r²SCAN predicts that La3YIr8 (R3m) has an electrons per atom (filled shells, Ir 5d) of 7.9 and a band centre from the Fermi level (filled shells, Ir 5d) of -2.78 eV.